Calculated properties

sublimation Ti2(dmae)4(C2H4O2)2(s) → Ti2(dmae)4(C2H4O2)2(g) (C2H4O2 has SMILES [O-]CC[O-]), molecular crystal, space group P-1, 1 formula unit per primitive cell by rev-vdW-DF2 (remark: this method missed its lab check on differences between like compounds; this functional's sublimation energies depend on the pseudopotentials) -> electronic energy change on sublimation (no vibrational terms) 176.2 kJ mol⁻¹, enthalpy of sublimation at 298 K 171.6 kJ mol⁻¹, rigid-molecule static sublimation energy (in-crystal molecular geometry) 206.0 kJ mol⁻¹, molecular relaxation energy (gas-phase minimum minus isolated molecule at its crystal geometry) -29.8 kJ mol⁻¹
solid V(C10H21O)3O (C10H21O has SMILES CC(C)(C)C(C)([O-])C(C)(C)C), molecular crystal, space group C2/c, 4 formula units per primitive cell, an ordered model of a disordered crystal by r2SCAN-D4//rev-vdW-DF2 (remark: the same calculation in rev-vdW-DF2 missed its lab check on differences between like compounds) -> electronic energy change on sublimation (no vibrational terms) 135.9 kJ mol⁻¹, enthalpy of sublimation at 298 K, estimated as the static sublimation energy minus 2RT 131.0 kJ mol⁻¹, D4 dispersion contribution to the static sublimation energy 104.5 kJ mol⁻¹